formula & space group & case & functional & surface energy γ [J/m²] \\
\hline
FeAlGe & P4/nmm & (001) surface, 21.9 Å film & DFT (PBEsol) & 1.53 \\